First-principles data

AM05 run on LiBS2 in R3m, pressure: 4 GPa finished: theoretical smallest direct gap = 1.344 eV
GW (G0W0@PBE) run on AlF3 in Pm-3m, +1% (001) biaxial strain finished: theoretical smallest direct gap = 13.19 eV; vs experiment: unstrained AlF3 (R-3c): band gap = 11.0 eV (approximate value)
PBE run on K2SbNbO6 in P4/mmm, pressure: 20 GPa finished: theoretical smallest direct gap = 2.451 eV
HSE06@PBE run on Mg2PBr in R3m finished: theoretical smallest direct gap = 1.182 eV
HSE03 run on SnGeSb4Se8, sheet finished: theoretical smallest direct gap = 0.860 eV
LDA run on GeBiSbS4 in R3m finished: theoretical smallest direct gap = 0.373 eV
PBE+D3(BJ) run on ordered AlP0.5As0.5 in R3m, lattice fixed to that of Ga2PAs finished: theoretical smallest direct gap = 2.084 eV
PBE run on BiAl3O6 in R3 finished: theoretical smallest direct gap = 2.789 eV